Computed values

We ran MACE-MPA-0 (machine-learned potential) on the (010) facet of Na5Cl4Br [No. 12] (t_film = 4.0 Å) and found that its surface formation energy is 0.3 J m⁻². When the (0001) surface of La4Zn2In [R-3m] (8.4 Å film) is calculated with PBEsol, the surface formation energy is 0.8 J m⁻². When the (010) facet of WRuCu2Al6 [No. 38] (t_film = 8.5 Å) is calculated with LDA (remark: doubtful: it includes the strain energy of another functional's geometry), the surface formation energy is 1.8 J m⁻². When the (100) facet of Mg2ScCu [No. 139] (t_film = 6.7 Å) is calculated with HSE06 (remark: doubtful: it includes the strain energy of another functional's geometry), the surface formation energy is 1.1 J m⁻². When the (110) facet of V2Ir3Al [No. 123] (t_film = 3.9 Å) is calculated with rMS-RPBEl (remark: doubtful: it includes the strain energy of another functional's geometry), the surface formation energy is 2.9 J m⁻². We ran HSEsol on the (010) facet of CoNiB [No. 43] (t_film = 9.2 Å) (remark: doubtful: it includes the strain energy of another functional's geometry) and found that its surface formation energy is 2.7 J m⁻². When the (10-10) facet of niobium hemicarbide (Nb2C) [No. 164] (t_film = 8.1 Å) is calculated with r2SCAN (remark: doubtful: it includes the strain energy of another functional's geometry), the surface formation energy is 3.2 J m⁻². We ran MACE-MPA-0 (machine-learned potential) on the (001) surface of TiPd8 [I4/mmm] (3.9 Å film) and found that its surface formation energy is 1.5 J m⁻². We ran HSE06 on the (100) facet of CaTi2Ir2 [No. 139] (t_film = 8.4 Å) (remark: doubtful: it includes the strain energy of another functional's geometry) and found that its surface formation energy is 1.7 J m⁻². When the (101) facet of MgCu2Zn4 [No. 139] (t_film = 7.7 Å) is calculated with PBEsol+D3(BJ) (remark: doubtful: it includes the strain energy of another functional's geometry), the surface formation energy is 1.9 J m⁻². We ran EAM (force field) on the (001) facet of W2Mo13 [No. 2] (t_film = 12.8 Å) (remark: doubtful: a label or description may not fit the structure that was computed) and found that its surface formation energy is 2.9 J m⁻². When the (001) facet of UPO4Cl [No. 63] (t_film = 7.0 Å) is calculated with PBEsol+U (remark: doubtful: it includes the strain energy of another functional's geometry), the surface formation energy is 0.4 J m⁻². We ran r2SCAN on the (100) facet of MnZn2N3 [No. 36] (t_film = 14.1 Å) (remark: not the ground state) and found that its surface formation energy is 1.2 J m⁻². When the (010) facet of Mg2CdTe3 [No. 9] (t_film = 13.7 Å) is calculated with r²SCAN+D3(BJ)-ATM, the surface formation energy is 0.4 J m⁻². When the (010) facet of CaLaCuTe3 [No. 11] (t_film = 8.6 Å) is calculated with HSE06, the surface formation energy is 0.5 J m⁻². We ran r2SCAN on the (001) facet of Ni4InSn6 [No. 121] (t_film = 9.4 Å) and found that its surface formation energy is 0.5 J m⁻².